{"formula": "rhombohedral thallium indium selenide", "sg": "R-3m", "xc": "r2SCAN+rVV10", "energy of formation [eV per atom]": -0.6}